trigonal ordered Mg0.6Zn0.4 (P-3m1, No. 164) by r2SCAN meta-GGA → ab-plane electron-phonon resistivity at 300 K 7.682 uOhm cm, phonon-limited electrical resistivity ρc at 300 K 11.72 uOhm cm, dimensionless electron–phonon coupling λel-ph 0.224, electron mean free path λ (300 K) 22.42 nm
ScCu2GaO4 (P-3m1), +2.25% biaxial strain in the (0001) plane, other dimensions held by r2SCAN meta-GGA → ⟨dNN⟩ 1.911 Å, minimum first-shell coordination distance d_min of O 1.845 Å, maximum first-shell bond length around oxygen 2.065 Å
tetragonal LaRh2Zn2B (P4/mmm, No. 123) by DFT (PBEsol) → cell volume per atom 16.0 A^3/atom
orthorhombic Pd5Zn (Cmmm, No. 65) by PET-OMat-S (machine-learned potential) → Voigt–Reuss–Hill shear modulus 39.22 GPa, Hill Young's modulus EH 108.4 GPa, polycrystalline Poisson's ratio ν (Hill average) 0.382, polycrystalline longitudinal elastic wave velocity vl 4.327 km/s, speed of sound (shear waves, polycrystal) 1.890 km/s, Debye temperature from elastic constants 257.3 K
tetragonal ordered Hg0.2Zn0.8S (I-4, No. 82), +0.8% biaxial strain in the (001) plane by HSE06 hybrid DFT → computed lowest direct band-gap energy E_dir 2.517 eV
AlGa2NO7 (Cm) by DFT (PBEsol) → computed Eg 2.65 eV
orthorhombic PdNiAuIn (Pmmm, No. 47), -3% biaxial strain in the (001) plane, other dimensions held by r2SCAN meta-GGA → ⟨dNN⟩ 2.674 Å, minimum first-shell coordination distance d_min of Au 2.674 Å, maximum first-shell bond length around gold 2.825 Å
cubic Mg6SnO8 (Fm-3m, No. 225) by MS1 → me* 0.35 m_0
tetragonal ordered MgS0.5Se0.25Te0.25 (P4mm, No. 99) by SCAN → formation enthalpy -1.36 eV per atom
L1₂-ordered Pt3Ag by DFT (PBEsol) → electron-phonon resistivity at 300 K 7.5 uOhm cm
trigonal FrRbAg2Te2 (P-3m1, No. 164), +3.38% shear strain between [11-20] and [1-100] by PET-MAD-S 1.6 (machine-learned potential) → lowest optical phonon frequency at Γ (imaginary shown as negative) 31.99 cm^-1
monoclinic ordered Ga0.6Al0.4As0.6P0.4 (Cm, No. 8), +2.25% shear strain between [001] and [010] by GW (G₀W₀@PBEsol) → computed Eg 1.79 eV
rhombohedral ordered Sn1.5GeSi0.5N4 (R3m, No. 160), at 6 GPa by DFT (PBEsol) (remark: without LO-TO splitting) → highest phonon wavenumber at q = 0 (without LO–TO splitting) 814 cm^-1
InB2N2P (I-4m2) by PET-OMAD-S (machine-learned potential) → Voigt–Reuss–Hill shear modulus 99.83 GPa, Hill Young's modulus EH 252.6 GPa, C11 307.3 GPa, C12 49.49 GPa, C13 145.7 GPa, C33 359.5 GPa
rhombohedral KRb2YI6 (R-3, No. 148) by PBEsol+D3(BJ)-ATM (remark: doubtful: it relaxed to a cell whose proportions differ from the given one's by over 8%) → formation enthalpy -1.80 eV per atom
tetragonal Y3PdZn2 (P4/mmm, No. 123) by HSE06 hybrid DFT → DOS within ~0.2 eV of EF 0.522 states/eV per atom, Voigt–Reuss–Hill shear modulus 35.50 GPa, Hill Young's modulus EH 90.86 GPa, C11 113.5 GPa, C12 51.12 GPa, C13 47.14 GPa
monoclinic CdAl2GeSbAs3 (Cm, No. 8) by r2SCAN meta-GGA (remark: doubtful) → me* 0.17 m_0
trigonal BeCd2Se3 (P3m1, No. 156) by r2SCAN meta-GGA → formation enthalpy -0.71 eV per atom
monoclinic PdCuZn4 (C2/m, No. 12) by r2SCAN meta-GGA → average Pd-site bond length (12 nearest neighbors) 2.672 Å
rhombohedral Ga2Al2BAs5 (R3m, No. 160), +1.5% biaxial strain in the (10-10) plane, other dimensions held by DFT (PBEsol) → lowest optical phonon frequency at Γ (imaginary shown as negative) 44.75 cm^-1
TaNbCo3Cu (R3m), +1.5% biaxial strain in the (0001) plane by PET-OMat-S (machine-learned potential) (remark: without LO-TO splitting) → highest phonon wavenumber at q = 0 (without LO–TO splitting) 372 cm^-1
NbWV2Ge2 (P4mm) by r2SCAN meta-GGA → lowest optical phonon frequency at Γ (imaginary shown as negative) 84.79 cm^-1
corundum-type diindium trisulfide, -3% biaxial strain in the (11-20) plane by MACE-MPA-0 (machine-learned potential) → strain energy 13.83 meV atom⁻¹, mean biaxial stress (tension positive) -3.367 GPa
monoclinic Zn2OS (Cm, No. 8) by vdW-DF3-opt1 → computed lowest direct band-gap energy E_dir 0.731 eV